Simulation summary

* reaction Mo((CH$_{3}$)$_{3}$CN)2(N(CH$_{3}$)$_{2}$)2* → Mo((CH$_{3}$)$_{3}$CN)2(CH$_{3}$NCH$_{2}$)(N(CH$_{3}$)$_{2}$)* + H* on Mo(110) precovered with 4.6 CO per nm², 1.75 nm² cell: harmonic transition-state theory on optB88-vdW//rev-vdW-DF2 (remark: the same calculation in rev-vdW-DF2 missed its lab check on clean surfaces' barriers; may be too fast, as any rise to the separated fragments isn't counted) log10(k$_{1}$/s⁻¹), forward step, T = 200 °C 9.3, log10(k$_{1}$/s⁻¹), forward step, T = 300 °C 10.0, log10(k$_{1}$/s⁻¹), forward step, T = 400 °C 10.5
* dissociation of adsorbed CH$_{3}$N(CH$_{2}$)CH$_{2}$CH$_{2}$N(CH$_{3}$)CH$_{3}$ into adsorbed CH$_{3}$N(CH$_{3}$)CH$_{2}$CH$_{2}$NCH$_{3}$ and CH$_{2}$ on the Al-terminated NiAl(100) surface: harmonic transition-state theory on optB88-vdW//rev-vdW-DF2 (remark: the same calculation in rev-vdW-DF2 missed its lab check on barriers; the program warned about an electronic state) log10(k$_{1}$/s⁻¹), forward step, T = 200 °C 5.2, log10(k$_{1}$/s⁻¹), forward step, T = 300 °C 6.8, log10(k$_{1}$/s⁻¹), forward step, T = 400 °C 7.9, common logarithm of the rate constant of the back reaction in s⁻¹ per site, at 300 °C and unit coverages -4.6
* BH$_{2}$OC(CH$_{3}$)(CHC(CH$_{3}$)(O))* → BH$_{2}$* + acac* on Rh(100), acac: acetylacetonate: harmonic transition-state theory on r²SCAN+rVV10//rev-vdW-DF2 (remark: the same calculation in rev-vdW-DF2 missed its lab check on barriers; a lower, chelated state may have been missed; further bonds break past the saddle) log10(k$_{1}$/s⁻¹), forward step, T = 200 °C 5.1, log10(k$_{1}$/s⁻¹), forward step, T = 300 °C 6.5, log10(k$_{1}$/s⁻¹), forward step, T = 400 °C 7.5
* dissociation of adsorbed Al(CH$_{3}$)$_{2}$BrCl into Al(CH$_{3}$)$_{2}$Br* and Cl* on Al-terminated ZrAl$_{3}$(110) (D0₂₃ structure): harmonic transition-state theory on RPBE//rev-vdW-DF2 log10(k$_{1}$/s⁻¹), forward step, T = 200 °C 6.1, log10(k$_{1}$/s⁻¹), forward step, T = 300 °C 7.3, log10(k$_{1}$/s⁻¹), forward step, T = 400 °C 8.0, common logarithm of the rate constant of the back reaction in s⁻¹ per site, at 300 °C and unit coverages 6.1